First-principles data

| compound | symmetry | theory | remark | result |
|---|---|---|---|---|
| Ag3Cu | P-6m2 | HSE | - | volume 16.5 Å³/atom |
| HgAg2GeSe3Te | Cm | DFT-LDA | doubtful: it includes the strain energy of another functional's geometry | formation energy -0.10 eV/atom |